CaZnOSe (P63mc); r2SCAN; electron polaron coupling constant α: 1.02; electron polaron binding energy: 43 meV; polaron effective mass m*_p (electron): 0.28 m_e; Fröhlich coupling constant α for holes: 1.87; hole-polaron binding energy E_b: 81 meV; polaron mass for holes: 1.3 m_e
AsNSr3 (Pnma, no. 62), at 300 kelvin; r2SCAN+rVV10; median mean free path Λ of thermal energy carriers: 4.5 nm; κ-weighted median phonon speed: 2.4 km s⁻¹; median relaxation time τ of the heat carriers: 3.1 ps